Simulation summary

Q: What does r²SCAN give for spinel In$_2$MgO$_4$ in No. 227?
A: The magnetic moment is 0.00 μB per atom.

Q: What does r²SCAN give for Y$_3$Ge$_5$ in No. 43?
A: The magnetic moment is 0.00 μB per atom.

Q: What does r²SCAN give for Hf$_4$CN in No. 74?
A: The magnetic moment is 0.00 μB per atom.

Q: What does r²SCAN give for AlGaNiO$_4$ in No. 74?
A: The magnetic moment is 0.00 μB per atom.

Task: estimate the r²SCAN result for Au$_5$Mn$_3$ in No. 12.
Answer: magnetic moment 0.00 μB per atom

Task: estimate the r²SCAN result for MgIn5O8 in F-43m.
Answer: magnetic moment 0.00 μB per atom

Task: estimate the r²SCAN result for ZrNbRh6 in P63/mmc.
Answer: magnetic moment 0.00 μB per atom

Task: estimate the vdW-DF3-opt2 result for BiZr in No. 63.
Answer: magnetic moment 0.00 μB per atom

Q: What does r²SCAN give for DyAs in Fm-3m (remark: 4f moments left out)?
A: The magnetic moment is 0.00 μB per atom.

Task: estimate the r2SCANh result for AlCdAgTe$_3$ in No. 9.
Answer: magnetic moment 0.00 μB per atom

Task: estimate the r2SCANh result for SnBa$_3$N in No. 14.
Answer: magnetic moment 0.00 μB per atom

Task: estimate the r2SCAN+rVV10 result for Cd$_3$Te$_2$S in No. 36.
Answer: magnetic moment 0.00 μB per atom